{"formula": "clean (110) face of SnO2 in the rutile structure", "case": "surface Sn atom (bonded to 5 O, and to F of the adsorbate; 1.5 Å below the adsorbate-free surface's top heavy atom) beside reacted MoF6 (split into F5Mo (on O and Sn) and F (on Sn)), adsorption density 0.78 nm⁻²", "xc": "r2SCAN ΔSCF on r2SCAN+rVV10 geometries", "remark": "its lab check passed, but had no case like this; other products may be lower; less sure, as electrons probably drifted into a level that the hole pulls down", "XPS chemical shift of Sn 3d5/2 from the substrate component [eV]": 0.66, "final-state term of ΔEB(Sn 3d5/2) relative to the substrate peak [eV]": 0.15}